short-circuited Mo(110)/Pca2_1-Hf$_{0.5}$Zr$_{0.5}$O$_2$(001)/Mo(110) heterostructure, 8 cation planes thick, ordered alloy, bcc Mo strained to fit the film, abrupt single-domain model, polarization counted from cubic fluorite, polarized from bottom to top, with one O vacancy between cation planes 6 and 7 from the bottom, on a site that is fourfold in the bulk, one per 79 Å², neutral cell, planes counted from the interface that the polarization points away from by r2SCAN+rVV10 (remark: not checked against measurements) => mean cation Bader charge in cation plane 7 2.54 e, mean cation Bader charge in cation plane 8 2.28 e